Calculated properties

According to transition-state theory on optB88-vdW//r2SCAN+rVV10, the reaction O-H* + Ru(EtCp)2 → O-Ru(EtCp)* + EtCpH (Ru(EtCp)2 = bis(ethylcyclopentadienyl)ruthenium) at a full inhibitor layer of butyl(dimethylamino)dimethylsilane (bound by SiMe2(nBu)(NMe2) + H* → SiC6H15* + C2H7N; 2.1 per nm²) on amorphous SiO2 with 4.1 OH/nm² (1.45 nm² cell, gas at 10 Pa) (remark: not checked against measurements; an unconfirmed saddle; one patch of a glass that a learned potential made; the separated products may be too high; the slab has a lower form; with estimated vibrations) has a log10 of the net rate per site in s⁻¹ at 150 °C, ignoring competing reactions of -22.4, a log10 of the net rate per site in s⁻¹ at 250 °C, ignoring competing reactions of -18.5 and a log10 of the net rate per site in s⁻¹ at 350 °C, ignoring competing reactions of -16.0.
At the hybrid DFT (HSE06) level, an O vacancy with 2 N in place of 2 O beside it near the interface of amorphous HfO2 on amorphous In3GaZn2O8 (0.5 Å into the amorphous In3GaZn2O8 from interface 1) (remark: one site in one model; a metastable level; the glass itself may hold the carrier; a nearby site is lower; a lower state of another sort isn't counted; the defect moves or rebonds away from this site; includes a wider rearrangement of the stack; this method missed its lab check) shows a (+2/+1) charge transition level above the VBM of amorphous In3GaZn2O8 of 2.02 eV.
According to detailed balance with unit sticking on optB88-vdW//rev-vdW-DF2, SiHCl3* on Si-terminated Mo3Si(110) (remark: the same calculation in rev-vdW-DF2 missed its lab check on binding energies) has a log10 of the rate constant for desorption in s⁻¹ at 200 °C of 10.5, a log10 of the rate constant for desorption in s⁻¹ at 300 °C of 11.3 and a log10 of the rate constant for desorption in s⁻¹ at 400 °C of 11.9.
According to transition-state theory on rev-vdW-DF2//r2SCAN+rVV10, Mo(CO)6 adsorbed on a full inhibitor layer of HCOOH (bound by HCOOH + OH* → CHO2* + H2O; 4.5 per nm²) on amorphous Al2O3 with 7.2 OH/nm² (1.11 nm² cell) (remark: not checked against measurements; one patch of a glass that a learned potential made; the slab has a lower form; with estimated vibrations) has a log10 of the rate constant for non-dissociative desorption in s⁻¹ at 150 °C of 12.7.
At the ωB97M-V//ωB97X-D3(BJ) level, the gas-phase reaction HF + Si(OH)3(Si(OH)3) → SiH(OH)3 + SiF(OH)3 (second reactant: a molecular model of an oxygen vacancy, which is an Si-Si bond; surface modeled: silica) (remark: not checked against measurements) shows an enthalpy of reaction at 298 K of -179.3 kJ/mol, a reaction Gibbs energy Δ_rG at 100 °C and 1 bar of -195.5 kJ/mol, a reaction Gibbs energy Δ_rG at 200 °C and 1 bar of -200.3 kJ/mol, a reaction Gibbs energy Δ_rG at 300 °C and 1 bar of -205.1 kJ/mol and a reaction Gibbs energy Δ_rG at 400 °C and 1 bar of -209.9 kJ/mol.
According to r2SCAN+rVV10, AlMe2Cl adsorbed on bare β-Ga2O3(010) (coverage 0.73 per nm², reacted: split into AlCH3Cl (on Ga and O) and CH3 (on Ga), 1 Al-C bond opened) (remark: not checked against measurements; counts from the monomer, though the vapour can be largely dimers; the surface is metastable, as it has a lower form; other products may be lower) has a reactive adsorption energy from the gas (negative if exothermic) of -5.13 eV.
At the DFT (r2SCAN) level, Mg-doped polar orthorhombic HfO2 (Pca2₁) with Mg on 6.25% of cation sites and charge-compensating vacancies on 3.12% of O sites ((001) film at +2% biaxial strain, one quasi-random Hf30Mg2O62 cell, single domain, axis 1 the long one and 3 along the polarization as counted from fluorite) (remark: not checked against measurements) shows a d33,eff of a clamped film along the film normal of -3.78 pm/V.
At the r2SCAN+rVV10 level, a lone molybdenum (Mo) atom on free-standing pristine monolayer h-BN, lattice stretched 2% in both in-plane directions (at the transition state for passing through) shows a structural deformation energy of the sheet of 11.80 eV.
According to PBE0-D3(BJ)//ωB97X-D3(BJ), gaseous WMe6 (name: hexamethyltungsten) (remark: not checked against measurements) has an ionisation energy (vertical) of 8.45 eV, an ionization energy (adiabatic, cation rearranged) of 5.77 eV, a vertical electron affinity EA_v of 0.99 eV, an electron affinity E(optimized neutral) − E(optimized anion) of 1.48 eV and a vertical photodetachment energy of the anion of 1.62 eV.
According to ωB97M-V without VV10//ωB97X-D3(BJ), gaseous SeHBr (name: bromohydridoselenium) has a total dipole moment of 1.16 D.
At the rev-vdW-DF2 level, the H-elimination step cyclo[C(CHC)CHCHCHCHCH]* → cyclo[C(CC)CHCHCHCHCH]* + H* on an Mo(111) slab (remark: not checked against measurements) shows an energy change of the surface reaction, each species adsorbed on its own of -0.12 eV.
At the PBEsol on HSE06 geometries level, a Zn_In center in bixbyite indium sesquioxide in Ia-3 (charge +1, spin 1, on the In site with 6 O at a mean 2.19 Å, about C2 symmetry, nucleus: In with 6 O at 2.11 to 2.25 Å, 4.36 Å from the atom with the most spin, mean of 2 alike) (remark: a lower, rearranged state exists; the isotropic part lacks core polarization) shows an indium-115 isotropic HFC constant of -17.5 MHz and a ¹¹⁵In anisotropic HF coupling A_aniso (A∥ = A_iso + 2A_aniso) of 0.54 MHz.
At the B3LYP-D4/C-PCM level, the fourth intermediate in the aqueous cleavage of the Si-N bond of Si(NH2)(OH)2-NHSiH3 (a cluster model of silicon nitride) by OH⁻ (3 further explicit waters, etchant at 1 mol/L, associative path; at this point: adduct) shows an internuclear distance of the scissile Si–N bond to the leaving group of 2.069 angstrom.
At the HSE06 on r2SCAN geometries level, an O atom (bonded to 3 In and 1 Zn at 1.93 to 2.59 Å) in amorphous In-Zn oxide (In:Zn = 5:1) (defect-free, quenched sample 1) (remark: such values missed their lab check; a learned potential made the glass) shows a C_Q (e²qQ/h) of ¹⁷O of 3.67 MHz.
According to DFT (r2SCAN), the Sn_Ga-F_i associate in wurtzite gallium(III) nitride in P63mc (charge 0) (remark: such values missed their lab check, which had only other elements) has an initial-state contribution to the Ga 2p XPS binding-energy shift from the pristine crystal, averaged over 2 atoms 2.5 Å from the defect centre of -0.09 eV, an initial-state Ga 2p core-level binding energy shift relative to the pristine crystal for an atom 2.7 Å from the defect center of 0.10 eV, an initial-state Ga 2p core-level binding energy shift relative to the pristine crystal for an atom 2.8 Å from the defect center of 0.10 eV, an initial-state Ga 2p core-level binding energy shift relative to the pristine crystal for an atom 3.5 Å from the defect center of -0.03 eV, an initial-state contribution to the Ga 2p XPS binding-energy shift from the pristine crystal, averaged over 3 atoms 4.1 Å from the defect centre of 0.16 eV and an initial-state contribution to the Ga 2p XPS binding-energy shift from the pristine crystal, averaged over 2 atoms 4.8 Å from the defect centre of -0.21 eV.
According to hybrid DFT (HSE06), a Mg_Ti center in antiferrodistortive strontium titanium oxide (charge -1, spin 1/2, about C1 symmetry, nucleus: Mg with 6 O at 2.02 to 2.10 Å, part of the defect, 2.1 Å from the atom with the most spin) (remark: this charge is never the stable one; some of the distortion may be the host's own; the isotropic part lacks core polarization) has an isotropic hyperfine constant a(²⁵Mg) of 0.69 MHz and an anisotropic ²⁵Mg hyperfine coupling constant b (A∥ = a + 2b) of -0.44 MHz.
At the r2SCAN ΔSCF on r2SCAN+rVV10 geometries level, a surface Rh atom (bonded to 9 Rh, and to O of the adsorbate; 0.1 Å above the adsorbate-free surface's top heavy atom) beside reacted HCOOH (split into CHO2 (on Rh) and H (on Rh)) on bare Rh(111) (coverage 1.01 per nm²) (remark: other products may be lower) shows a Rh 3d5/2 binding energy (referenced to the Fermi level, calibrated to one measured line) of 307.06 eV, a rhodium 3d5/2 core-electron binding energy shift (ΔCEBE) from the same level in the substrate of -0.16 eV, a ΔBE_initial(Rh 3d5/2) vs. substrate peak of -0.25 eV and a ΔBE_final(Rh 3d5/2) vs. substrate peak of 0.09 eV.
At the optB88-vdW//rev-vdW-DF2 level, the decomposition of surface-bound Ta(CH3)I4 to surface-bound TaI4 and CH3 on aluminum-terminated Al3Ta(110) (remark: the same calculation in rev-vdW-DF2 missed its lab check) shows an energy barrier for the surface reaction from the adsorbed initial state of 0.29 eV.
At the transition-state theory on optB88-vdW//r2SCAN+rVV10 level, the reaction CoCp2 → C10H9Co* + H* (by C-H scission; CoCp2 = bis(cyclopentadienyl)cobalt) at a full inhibitor layer of (dimethylamino)trimethylsilane (bound by SiMe3(NMe2) → SiC5H14N* + ½ H2; 2.0 per nm²), less one molecule per cell, on clean Co(0001) surface (1.47 nm² cell, gas at 10 Pa) (remark: not checked against measurements; assumes that the H is carried off; its electronic state is in doubt; with estimated vibrations) shows a log10 of the net rate per site in s⁻¹ at 150 °C, ignoring competing reactions of 4.3, a log10 of the net rate per site in s⁻¹ at 250 °C, ignoring competing reactions of 4.2 and a log10 of the net rate per site in s⁻¹ at 350 °C, ignoring competing reactions of 4.2.
According to ωB97M-V//ωB97X-D3(BJ), gaseous AlMe2(nBu) (name: butyldimethylaluminium) has an ionisation energy (vertical) of 9.05 eV and a first adiabatic ionization energy of 8.14 eV.
According to DFT (r2SCAN), the 48 Ga atoms in amorphous indium gallium zinc oxide with an atomic ratio of In:Ga:Zn = 1:4:1 (defect-free, quenched sample 2) (remark: such values missed their lab check; a learned potential made the glass) has an avg. ⁷¹Ga QCC magnitude (C_Q, all sites) of 16.0 MHz, a mean absolute value of C_Q (eQV_zz/h) for ⁷¹Ga in the 28 GaO4 units of 17.2 MHz, a mean absolute value of C_Q (eQV_zz/h) for ⁷¹Ga in the 16 GaO5 units of 14.6 MHz and a mean absolute value of C_Q (eQV_zz/h) for ⁷¹Ga in the 4 GaO6 units of 13.1 MHz.
According to LDA on r2SCAN+rVV10 geometries, Y-for-Hf substitution at the (100)-plane 180° ferroelectric domain wall in o-phase (Pca2_1) HfO2 (with the tetragonal pattern kept and the polar layers in register, charge -1, defect at (0, 0, 0) of the non-polar parent's cell, one defect per 51 Å² of wall, wall moving with oxygen staying in its cation tetrahedron) (remark: not checked against measurements; depends on the cell's width) has an intrinsic domain-wall motion barrier (no defect) for the same wall area of 0.316 eV.
According to transition-state theory on rev-vdW-DF2//r2SCAN+rVV10, the reaction [C5H4N]* + MoO2Cl2 → Cl* + [C5H4N]MoO2Cl* at a full inhibitor layer of pyridine (bound by pyridine → C5H4N* + ½ H2; 4.7 per nm²) on clean Cu(111) surface (1.48 nm² cell, gas at 10 Pa) (remark: not checked against measurements; from a constrained structure, not a true saddle; the adsorbed precursor is ionized, so this holds only at about one per cell; with estimated vibrations) has a common logarithm of the forward reaction rate coefficient (per second, from the adsorbed state) at 400 °C of -1.1.
At the hybrid DFT (HSE06) level, a Co_Ga center in monoclinic ordered Ga0.125Al0.875N in Cm (an ordered alloy) shows a shortest Co–N bond length, q = +1 of 1.89 angstrom, a distance of the Co atom from the lattice site, charge +1 of 0.01 angstrom, a shortest Co–N bond length, q = 0 of 1.93 angstrom, a distance of the Co atom from the lattice site, charge 0 of 0.02 angstrom, a shortest Co–N bond length, q = -1 of 2.01 angstrom and a distance of the Co atom from the lattice site, charge -1 of 0.01 angstrom.
According to TASK on r2SCAN geometries, Ge-substituted InGaZnO4 (R3m, 11.1% of the Zn sublattice, 1.4×10²¹ cm⁻³) (crystal with Ga and Zn in separate layers, periodic array of neutral dopants, at the undoped r2SCAN lattice, no spin-orbit coupling) (remark: not checked against measurements) has a band velocity renormalization v/v_undoped at the Fermi surface (corrected for Brillouin-zone folding) of 1.06, a Fermi-surface spectral weight of the unfolded band of 92 %, a proportion of the band's wavefunction weight on Ge sites at E = E_F of 3.7 % and a percentage contribution of the replaced atom to the undoped band at the Fermi level of 1.1 %.
According to r2SCAN+rVV10//rev-vdW-DF2, SiH adsorbed on Si-terminated TiSi(210) (axes b < c < a) (remark: the same calculation in rev-vdW-DF2 missed its lab check) has a formation energy referenced to gas-phase SiH4 and H2 of -0.03 eV.
At the PBEsol on r2SCAN geometries level, the extrinsic stacking fault on (111) in CdTe in F-43m (remark: not checked against measurements) shows a fault energy per unit area of 11.8 mJ/m².
According to scalar-relativistic Hartree-Fock, an isolated system of one neutral lithium atom and one neutral rhenium atom (lowest electronic state found, relative to the separate atoms) (remark: not checked against measurements; lacks spin-orbit coupling, which matters here) has a pair potential V(r) at r = 0.7 Å of 126.7 eV, a pair potential V(r) at r = 0.8 Å of 78.77 eV, a pair potential V(r) at r = 0.9 Å of 49.90 eV, a pair potential V(r) at r = 1 Å of 32.26 eV, a pair potential V(r) at r = 1.1 Å of 21.56 eV and a pair potential V(r) at r = 1.2 Å of 15.12 eV.
At the DFT-PBEsol level, C in Fd-3m (under a constant hydrostatic tension of 2 GPa) shows a lattice parameter a of 3.560 angstrom. When C (diamond, Fd-3m) at ambient pressure is measured, a = 3.57 Å (natural diamond).
At the r2SCAN+rVV10 level, bis(ethylcyclopentadienyl)ruthenium adsorbed on a full inhibitor layer of (dimethylamino)trimethylsilane (bound by SiMe3(NMe2) + H* → SiC3H9* + C2H7N; 2.5 per nm²) on amorphous HfO2 with 6.7 OH/nm² (1.19 nm² cell) (remark: one patch of a glass that a learned potential made) shows a minimum molecule–inhibitor H–H distance of 2.21 angstrom, an elevation of the precursor's Ru above the highest non-hydrogen atom of the undisturbed layer of 0.2 angstrom and a q_Bader of the adsorbed molecule of 0.01 e.
At the scalar-relativistic CCSD(T) level, an isolated system of one neutral helium atom and one neutral ruthenium atom (lowest electronic state found, head-on collision, by centre-of-mass energy) (remark: not checked against measurements) shows a minimum interatomic separation R_min in a collision at 1 eV of 1.700 angstrom, a minimum interatomic separation R_min in a collision at 3 eV of 1.344 angstrom, a minimum interatomic separation R_min in a collision at 10 eV of 1.087 angstrom, a minimum interatomic separation R_min in a collision at 30 eV of 0.862 angstrom, a minimum interatomic separation R_min in a collision at 100 eV of 0.625 angstrom and a minimum interatomic separation R_min in a collision at 300 eV of 0.4414 angstrom.
According to one-shot HSE06 on r2SCAN+rVV10 orbitals and geometries, a slab model of the orthorhombic Pca21 HfO2 (001) surface (free-standing, 6 cation layers) (polar axis c, 1×2 cell, with 2 × (OH⁻ added on the positive face and H⁺ added on the negative face), doped with 1 La for Hf and 1 F for O per 52 Å² cell, dopants in the outermost cation layer at the polarization's negative face) (remark: not checked against measurements) has a solution energy (taking up hexagonal La2O3 and HF and giving off monoclinic HfO2 and H2O) of -2.773 eV per La.